Formula & Space group & Case & Theory & Remark & Result \\
\hline
NiPd$_{3}$Sb$_{8}$ & #148 & - & PBEsol & without LO-TO splitting & highest zone-center phonon 218 cm⁻¹ \\
BiTl$_{2}$NaI$_{6}$ & #146 & bromine dopant on an iodine site (BrI) (site 1 of 2), 1 in 18 & HSE06 & - & lattice constant a 8.506 Å; lattice constant c 21.45 Å; mean distance from the doped site to its 4 nearest neighbours 3.177 Å; change in volume per atom -0.950 % \\
VRh5 & Amm2 & - & r2SCAN+rVV10 & - & density of states within about 0.4 eV of the Fermi level 1.083 states/eV per atom \\
BiCu$_{4}$Mg & #216 & arsenic dopant on a bismuth site (AsBi), 1 in 4 & PET-OMAD-S (machine-learned potential) & - & substitution energy -0.09 eV \\
Ir$_{2}$MoTa & #123 & platinum dopant on an iridium site (PtIr), 1 in 16 & r2SCAN & - & lattice constant a 3.962 Å; lattice constant c 3.896 Å; mean distance from the doped site to its 12 nearest neighbours 2.799 Å; change in volume per atom 0.150 % \\
Gd3InO6 & Cmc21 & neutral In-on-Gd antisite (site 1 of 2), 40-atom cell & r2SCAN & - & net spin moment of the cell 77 μB; largest spin moment on one atom 6.752 μB \\
copper(I) chromite & #63 & neutral vacant copper site (VCu), 32-atom cell & PBEsol & doubtful & net spin moment of the cell 0.000 μB; largest spin moment on one atom 2.380 μB \\
NiCo$_{5}$Fe$_{6}$ & - & (10-10) film, about 10 Å thick ({211} on the underlying cubic axes), with Pt for the outermost Fe & HSE12s & - & magnetic moment 2.24 μB per atom \\
RhTa (001) & #10 & 18.1 Å film & HSE06 & - & density of states within about 0.2 eV of the Fermi level 0.704 states/eV per atom \\
fcc cobalt metal & - & substitutional hafnium impurity (HfCo), 1 in 27 & r2SCAN & - & density of states within about 0.4 eV of the Fermi level 0.754 states/eV per atom; spin polarisation near the Fermi level -64.94 %; net spin moment of the cell 45.87 μB; largest spin moment on one atom 1.974 μB \\
Al$_{3}$NbTi$_{2}$ (11$\bar{2}$0) & #164 & 4.5 Å film & PBEsol & - & density of states within about 0.2 eV of the Fermi level 1.108 states/eV per atom \\
In$_{2}$KCsO$_{2}$ & #1 & - & LDA & - & volume 23.7 Å³ per atom \\
NiCo$_{2}$AgF$_{8}$ & - & (010) film, about 10 Å thick (on the ordered crystal's own axes), with H for the outermost F & r2SCAN & - & density of states within about 0.2 eV of the Fermi level 0.201 states/eV per atom; spin polarisation near the Fermi level -36.25 %; largest spin moment on one atom 2.842 μB \\
Cs$_{2}$Sb$_{2}$Al$_{2}$O$_{7}$ & #164 & - & BLYP & - & calculated smallest direct gap 3.817 eV \\
Al$_{2}$W$_{3}$Zr$_{3}$C$_{4}$ & #156 & - & r2SCAN+rVV10 & - & density of states within about 0.4 eV of the Fermi level 0.399 states/eV per atom \\
Ni$_{2}$VGe & - & (010) film, about 8 Å thick (on the ordered crystal's own axes), with Pt for the outermost Ni & HSE06 & - & work function 4.84 eV \\
strontium zirconium oxide (001) & #15 & 5.5 Å film & r2SCAN & - & surface energy 0.94 J/m² \\
Cs4O5At & I4 & - & r2SCAN & doubtful: the average over energy may be far from the value at the Fermi level itself, and can even change the other way & density of states within about 0.4 eV of the Fermi level 0.274 states/eV per atom \\
AgW$_{3}$ & #221 & - & r2SCAN & - & lattice constant a 3.989 Å \\
BiBaS$_{2}$F (100) & #129 & 4.2 Å film & HISS+SOC & doubtful: it includes the strain energy of another functional's geometry & surface energy 0.24 J/m² \\
Ca2Rh3Pt & R-3m & Sr substituting for Ca, 1 in 8 & PET-OMat-S (machine-learned potential) & - & substitution energy 0.53 eV \\
GaAg$_{2}$MgF$_{7}$ weberite & - & oxygen dopant on a fluorine site (OF) (next to 1 Ga), 1 in 28 & PBEsol & - & substitution energy 2.14 eV \\
chalcopyrite zinc silicon diphosphide & #122 & manganese dopant on a silicon site (MnSi), 1 in 10 & PBEsol & - & calculated gap between filled and empty levels 0.000 eV \\
PtNiS$_{2}$ & #98 & - & PBEsol & - & volume 16.8 Å³ per atom \\